Simulation summary

At the PET-OMAD-S (machine-learned potential) level, SnAu4KGe (#46) shows a volume per atom of 22 A^3/atom.
At the PBEsol level, WMoHf2O10 (#8) (remark: doubtful: the average over energy may be far from the value at the Fermi level itself, and can even change the other way) shows a density of states within about 0.4 eV of the Fermi energy of 0.033 states/eV per atom.